DFT results

HSE gives hexagonal BaVSe3 (P63/mmc, No. 194) a calculated E_gap of 0.0 eV. PW91 predicts that L1₀-ordered AuAg(110) surface (6.2 Å slab) has a workfunction of 4.4 eV. r²SCAN gives a nitrogen-for-oxygen substitution (NO) (site 3 of 4) in LaScSi2O7 (C2, No. 5) (with 7.14% nitrogen) a lattice parameter a of 6.939 angstrom, a b-axis length of 8.882 angstrom, a c lattice constant of 4.698 angstrom, a mean dopant–nearest-neighbour distance of 1.704 angstrom and a lattice volume change on a per-atom basis of 1.423 %. GGA-PBE gives a neutral sulfur vacancy (VS) in ReSTe (I-4m2, No. 119) (24-site supercell, all Δμ = 0 relative to the elemental phases) a formation enthalpy of 3.6 eV.